OFR2 run on WC-type molybdenum phosphide, under uniaxial strain of +2.4% in the [11̄00] direction, other dimensions fixed finished: mean density of states in a window of roughly ±0.2 eV centred on EF = 0.428 states/eV per atom, Fermi velocity averaged over the Fermi surface = 5.719 10⁵ m/s, E_strained − E_unstrained = 8.365 meV per atom, uniaxial stress (+ tensile, − compressive) = 7.967 GPa
SevenNet-0 (machine-learned potential) run on SrCo₂Pb₂ [I4/mmm] (remark: doubtful: it relaxed to a cell whose proportions differ from the given one's by over 8%; without LO-TO splitting) finished: top zone-centre optical mode = 182 cm⁻¹
r2SCAN run on ordered Mg₀.₅Hg₀.₅SnAs₁.₅P₀.₅ [P1] finished: electron effective mass m* = 0.03 m_e
r2SCAN+D3(BJ) run on AsFCl2 [Cm] (remark: doubtful: it relaxed to a cell whose proportions differ from the given one's by over 8%) finished: V/N = 25.6 Å³/atom
LDA run on Zr₃In₂Al [P4/mmm] finished: calculated electronic band gap = 0.00 eV
DSH run on KMgCuSe₂ [P2/c], at p = 6 GPa finished: calculated direct band gap = 3.763 eV
rVV10 run on LaY₂F₃At₆ [Cm] finished: wavenumber of the lowest-lying optical phonon at the Brillouin zone centre (negative if imaginary) = 47.99 cm⁻¹
r2SCAN run on Ru2PtPd [P4/mmm] finished: theoretical density = 14.66 g/cm3, ⟨dNN⟩ = 2.707 Å, a-axis lattice constant = 3.829 Å, lattice parameter c = 3.891 Å, ⟨dNN⟩ (Ru site, 12-fold coordination) = 2.722 Å
PET-OMat-S (machine-learned potential) run on Zr3TaC2N2 [R-3m], -3% biaxial strain in the (0001) plane finished: E_strained − E_unstrained = 32.61 meV per atom, mean biaxial stress (tension positive) = -15.02 GPa
PET-OMAD-S (machine-learned potential) run on Al₃PBiSb [P3m1] finished: elastic modulus C44 = 24.05 GPa, VRH Poisson's ratio = 0.298, longitudinal wave speed cL in a polycrystal = 4.409 km/s, vt (polycrystal) = 2.366 km/s, Debye temperature from elastic constants = 262.9 K
WC run on MgSc2Zr [P4/mmm] finished: formation energy per atom = -0.05 eV/atom
PET-OMat-S (machine-learned potential) run on Y₂Ga₂AlN₅ [R3̄m] finished: elastic modulus C44 = 83.07 GPa, VRH Poisson's ratio = 0.309, longitudinal wave speed cL in a polycrystal = 6.715 km/s, vt (polycrystal) = 3.528 km/s, Debye temperature from elastic constants = 520.9 K
WC run on PtAuIn₂ [P3̄m1] finished: mean density of states in a window of roughly ±0.2 eV centred on EF = 0.383 states/eV per atom, Fermi velocity averaged over the Fermi surface = 9.637 10⁵ m/s
SG4 run on ordered HgSe₀.₇₅Te₀.₂₅ [R3m], (112̄0) biaxial strain, ε = +2.4% finished: V/N = 31.1 Å³/atom
LDA run on Cr₃N [P6₃22], (0001) biaxial strain, ε = -4.5% finished: V/N = 9.3 Å³/atom
LDA run on Bi₂Se₅ [C2/m] finished: calculated electronic band gap = 0.00 eV